DFT results

We ran optPBE-vdW on In5NSb4 in I-4, #82 and found that its volume is 31.4 Å3/atom.